## Pr4O4Se3(010) surface [Amm2, #38]
the study of adsorption in HSE06 (starting from r2SCAN's structures) results
Ead of H using HSE06: -1.86 eV